Simulation summary

Formula	Space group	Method	Remark	Mixing energy relative to BaPtSn and LaPtSn in the P6̄m2 structure [meV/atom]
Ba₂LaPt₃Sn₃	R32, rhombohedral	PET-MAD-S 1.6 (machine-learned potential)	doubtful: the cell and its end members may not have kept one structure	39.81